Computed values

v2-sregTM run on HfAg, (001)-oriented film, approximately 13 Å thick, with Ta on the outermost Hf sites finished: density of states within about 0.2 eV of the Fermi level = 0.824 states/eV per atom
r2SCAN+D3(BJ)-ATM run on RhAg3Zn4 in P4/mmm finished: density of states within about 0.2 eV of the Fermi level = 0.245 states/eV per atom
DFT-HSE06 run on LaIr4Ge6 in I-42m, (0 0 1)-oriented surface, slab thickness = 13.4 Å finished: density of states within about 0.2 eV of the Fermi level = 0.415 states/eV per atom
BEEF-vdW run on ScPd2Cu in I4/mmm, (1 0 0)-oriented surface, slab thickness = 4.0 Å finished: density of states within about 0.2 eV of the Fermi level = 0.646 states/eV per atom
DFT-r2SCAN run on Ta3W2Mo3 in Immm, (100) surface, 6.4 Å film (remark: doubtful: the cells may differ in a second way, such as a distortion that only some of them made, so their differences needn't come from the stated change) finished: density of states within about 0.2 eV of the Fermi level = 1.075 states/eV per atom
vdW-DF-cx run on TaMoS4 in Pmma, atomically thin sheet, 3-layer slab finished: density of states within about 0.2 eV of the Fermi level = 0.471 states/eV per atom
DFT-HSE06 run on LiZrSe2 in P-3m1, (10-10)-oriented surface, slab thickness = 9.6 Å finished: density of states within about 0.2 eV of the Fermi level = 0.224 states/eV per atom
DFT-PBEsol run on InBi in Pmmn, (0 1 0)-oriented surface, slab thickness = 8.5 Å finished: density of states within about 0.2 eV of the Fermi level = 0.681 states/eV per atom